Simulation summary

ThGa2 in P6/mmm, (0001)-plane biaxial strain: +1.5%, cell clamped out of plane by GGA-PBEsol -> DOS near EF (about ±0.2 eV) 0.240 states/eV per atom, average vF 4.259 10⁵ m/s, energy relative to the unstrained structure 7.499 meV atom⁻¹, half-trace of the in-plane stress tensor (compression negative) 3.579 GPa